{"compound": "Y2Th4SnSe12", "space_group": "P-1", "method": "r²SCAN+rVV10", "atomic volume [Å3/atom]": 26}
{"compound": "Ra₉Sn₄O₁₆(O₂)", "space_group": "P4/m, tetragonal", "method": "r2SCAN", "atomic volume [Å3/atom]": 18}
{"compound": "MnCoB₂", "space_group": "Amm2, orthorhombic", "method": "r2SCAN", "atomic volume [Å3/atom]": 8}
{"compound": "Ta₃Os", "space_group": "P4/nmm, tetragonal", "method": "r2SCAN", "atomic volume [Å3/atom]": 17}
{"compound": "K₂Na₄Sr₁₂O₁₅", "space_group": "P3̄m1, trigonal", "method": "vdW-DF-cx", "atomic volume [Å3/atom]": 17}
{"compound": "Mo₆ZnP", "space_group": "Pm3̄, cubic", "method": "r2SCAN", "atomic volume [Å3/atom]": 15}
{"compound": "PbCu₁₂Be₅Ge₆Se₂₄", "space_group": "C2, monoclinic", "method": "r2SCAN", "atomic volume [Å3/atom]": 21}
{"compound": "Na₂C₁₃(BH₄)", "space_group": "P3, trigonal", "method": "r²SCAN+rVV10", "atomic volume [Å3/atom]": 9}
{"compound": "Cu₅Al₂₅TeS₃₉", "space_group": "P1, triclinic", "method": "r²SCAN+rVV10", "atomic volume [Å3/atom]": 20}
{"compound": "Mn₃TiN₄", "space_group": "Pm3̄m, cubic", "method": "r2SCAN", "atomic volume [Å3/atom]": 9}
{"compound": "V₄Au₂C₃", "space_group": "P3̄m1, trigonal", "method": "r2SCAN", "atomic volume [Å3/atom]": 11}
{"compound": "Mn3GaGe4", "space_group": "P-4n2", "method": "r2SCAN", "atomic volume [Å3/atom]": 15}